First-principles data

Crystal, Symmetry, System, Method, Electron affinity (EA) [eV], expt.
CsAgBr2, Cmcm, "(001) surface, ending in CsAgBr2 over CsAgBr2, from the bulk band edges", r²SCAN+rVV10, 2.8, -
mullite-type Bi2Al4O9, -, "(010) surface, terminated by Bi (out of BiAl) over 2 O, Al (out of BiAl), O, O, Al2O, O, O, BiAl, 2 O, 2 O, BiAl and O, from the bulk band edges", HSE06 hybrid DFT, 2.3, -
tetragonal perovskite SrZrO3, -, "(101) surface, terminated by a half-occupied layer of SrO over O, from the bulk band edges", HSE06 hybrid DFT, 2.0, -
Ba2GeAs2, "P21/c, #14", "(11-1) surface, terminated by As over Ba, from the bulk band edges", HSE06 hybrid DFT, 2.3, -
Y4Zr3O12, "P-1, #2", "(01-2) surface, terminated by 3 O over O, from the bulk band edges", HSE06 hybrid DFT, 1.6, -
AlZrSbO6, "P42nm, #102", "(111) surface, terminated by O over Sb, from the bulk band edges", HSE06 hybrid DFT, 3.3, -
MgSnF6, "R-3, #148", "(01-12) surface, terminated by a half-occupied layer of F over 2 F and MgSn, from the bulk band edges", HSE06 hybrid DFT, 4.8, -
Co2P2O7, "P-1, #2", "(001) surface, terminated by 2 O over Co, from the bulk band edges", HSE06 hybrid DFT, 3.1, -
Ga2Se3, I41md, "(101) surface, ending in half a plane of Ga over 3 Se, from the bulk band edges", HSE06 hybrid DFT, 2.8, -
CaMg(AsO4)F, C2/c, "(11-1) surface, ending in F over Mg, from the bulk band edges", r2SCAN meta-GGA, 2.2, -
Ca4Al2Si2O11, "C2, #5", "(100) surface, terminated by a half-occupied layer of O over Ca, from the bulk band edges", HSE06 hybrid DFT, 1.2, -
open-framework Si (Si24), -, "(010) surface, terminated by Si over Si, from the bulk band edges", r2SCAN meta-GGA, 4.0, "Si (cubic, Fd-3m): electron affinity 4.01 eV"